Calculations on monoclinic Cs₂Rb₂PuO₆ in C2/m with HSE06 yield a calculated min. direct gap of 2.59 eV, a calculated band gap including spin-orbit coupling of 2.17 eV and a calculated lowest direct bandgap including spin-orbit interaction of 2.18 eV.
With HSE06, we obtain for CuPtO3 in Cmmm a calculated min. direct gap of 2.24 eV.
Calculations on rhombohedral Na₂Mn₃Cl₈ in R3̄m with HSE06 yield a calculated min. direct gap of 4.97 eV.
Calculations on hexagonal Cs₃AuF₈ in P6₃mc with r2SCAN yield a calculated min. direct gap of 0.31 eV and a calculated band gap including spin-orbit coupling of 0.30 eV.
With HSE06, we obtain for CsRb2NpF6 in C2/m a calculated min. direct gap of 2.09 eV.
Calculations on orthorhombic Rb₂AuCl in Cmcm with HSE06 yield a calculated min. direct gap of 0.66 eV, a calculated band gap including spin-orbit coupling of 0.69 eV and a calculated lowest direct bandgap including spin-orbit interaction of 0.69 eV.
Calculations on Pb3(BO3)2 in C2/m with HSE06 yield a calculated min. direct gap of 3.95 eV, a calculated band gap including spin-orbit coupling of 3.57 eV and a calculated lowest direct bandgap including spin-orbit interaction of 3.77 eV.
Calculations on orthorhombic (NH₄)₂SO₄ in Pna2₁ with r2SCAN+rVV10 yield a calculated min. direct gap of 5.95 eV.